First-principles data

Q: What does r²SCAN give for Cu₂SiS₃ in No. 36?
A: The lowest zone-center optical phonon frequency (negative if imaginary) is 68.89 cm-1.